Simulation summary

At the r2SCAN meta-GGA level, Ga<sub>4</sub>Al<sub>2</sub>PN<sub>5</sub> in C2 shows a maximum phonon frequency at Γ (simulation cell) of 685.2 cm⁻¹ and a ΔH<sub>mix</sub> relative to Ga<sub>2</sub>AlN<sub>3</sub> (I-4m2) and Ga<sub>2</sub>AlP<sub>3</sub> (I-4m2) of 179.1 meV atom⁻¹. At the DFT (PBE) level, Ag2BrCl in P4/mmm shows a maximum phonon frequency at Γ (simulation cell) of 140.6 cm⁻¹ and a ΔH<sub>mix</sub> relative to AgCl (Fm-3m) and AgBr (Fm-3m) of 4.225 meV atom⁻¹.